DFT results

[transition-state theory on CCSD(T)//PBE0-D3(BJ)] gas-phase reaction SiMe3Et → SiHMe3 + C2H4 (remark: not checked against measurements): log10 of the high-pressure rate constant in s⁻¹ (200 °C) = -29.5, log10 of the high-pressure rate constant in s⁻¹ (300 °C) = -22.1, log10 of the high-pressure rate constant in s⁻¹ (400 °C) = -16.9
[r2SCAN+rVV10 with PBEsol's Born charges and ε∞] anatase TiO2:Ga,Ta (2 Ga and 2 Ta at Ti sites, 8-formula-unit cell), lowest-energy configuration found, relaxed to zero stress, space group C2/m, parent anatase axes with a ≤ b, single domain at 0 K and constant strain (remark: this method missed its lab check): permittivity between fields of ±1 MV/cm (along a) = 36.2, polarization induced by 1 MV/cm (along a) = 3.12 μC/cm², energy density stored at 1 MV/cm (along a) = 1.55 J/cm³
[rev-vdW-DF2] MoH2(cyclo[CCHCHCHCH])Cp adsorbed on Si-terminated Mo5Si3(110): shortest bond from adsorbate Mo to surface Si = 2.59 Å, shortest bond from adsorbate Mo to surface Mo = 3.24 Å, shortest bond from adsorbate C to surface Mo = 2.24 Å, shortest bond from adsorbate H to surface Mo = 1.91 Å, shortest bond from adsorbate H to surface Si = 1.78 Å, longest Mo-C bond length within the adsorbate = 2.34 Å
[GGA-PBEsol] t-phase HfO2 (P42/nmc) doped with 6.25% V (cation-site basis) and 3.12% N (anion-site basis), unstressed, disorder represented by a single Hf30V2O62N2 quasirandom cell (remark: the same calculation in r2SCAN+rVV10 missed its lab check; the tetragonal cell is distorted, and is tetragonal only on average; functionals disagree widely): mean static permittivity (at fixed strain) = 46.3, lowest principal static permittivity (at fixed strain) = 21.6, middle principal static permittivity (at fixed strain) = 55.0, highest principal static permittivity (at fixed strain) = 62.2